Formula	System	Theory	Remark	Result
orthorhombic Mo$_2$C(101) contact to monoclinic Y$_2$SiO$_5$(10$\bar{1}$)	-	r²SCAN+rVV10 with HSE06 band edges	this method failed a lab check: a barrier's change between two metals on one substrate	electron injection barrier 1.78 eV; hole injection barrier 4.78 eV
Ir2Si on GaN(10-10)	-	r²SCAN with HSE06 band edges	this method failed its lab check	electron injection barrier 0.89 eV; hole injection barrier 2.26 eV
TiN(001)/In$_{0.5}$Ga$_{0.5}$As(001) interface with Be substituted for Ga or In	1.44×10¹⁴ cm⁻²	DFT-r2SCAN	the Fermi level reaches a band edge; an idealized interface; this method failed its lab check on Si and Ge	electron Schottky barrier height 0.37 eV; hole Schottky barrier height -0.08 eV
ZrGa$_2$ deposited on SiGe(110)	-	r²SCAN with HSE06 band edges	this method failed its lab check	electron injection barrier 0.58 eV; hole injection barrier 0.46 eV
a-BO$_{1.09}$N$_{0.27}$/1L MoS$_2$	-	r²SCAN with hybrid band edges	a learned potential made the glass; this method failed its lab check	electron barrier height 3.092 eV; hole barrier height 3.188 eV
TiSi2 on AlGaAs2(001)	-	r²SCAN with HSE06 band edges	this method failed a lab check: a barrier's change between two contacts on one III–V crystal; this method failed a lab check: a barrier's change between two nitrides or other such compounds on Si or Ge	electron injection barrier 0.80 eV; hole injection barrier 0.94 eV
Pm-3m ErMg(110) on F-43m BP(110)	-	r²SCAN+rVV10 with HSE06 band edges	this method failed a lab check: a barrier's change between two metals on one substrate; 4f levels left out	electron injection barrier 1.33 eV; hole injection barrier 0.62 eV
Cmcm Nb2B3(010) on Cmce KO(010)	-	r²SCAN+rVV10 with HSE06 band edges	this method failed a lab check: a barrier's change between two metals on one substrate	electron injection barrier 3.35 eV; hole injection barrier 0.89 eV
Os(0001)–1L HfSe$_2$ interface	-	r²SCAN+rVV10 with HSE06 band edges	this method failed a lab check: a barrier's change between two contacts, against spectra	electron injection barrier 0.306 eV; hole injection barrier 0.83 eV
RhGa deposited on BAs(001)	-	r²SCAN with HSE06 band edges	this method failed its lab check	electron injection barrier 1.66 eV; hole injection barrier 0.10 eV
hexagonal AuSn(10$\bar{1}$1) contact to tetragonal BaHfN$_2$(001)	-	r²SCAN+rVV10 with HSE06 band edges	this method failed a lab check: a barrier's change between two metals on one substrate	electron injection barrier 1.37 eV; hole injection barrier 0.77 eV
cubic MgAg(110) contact to cubic Cu$_3$NbSe$_4$(110)	-	r²SCAN+rVV10 with HSE06 band edges	this method failed a lab check: a barrier's change between two metals on one substrate	electron injection barrier 0.59 eV; hole injection barrier 1.56 eV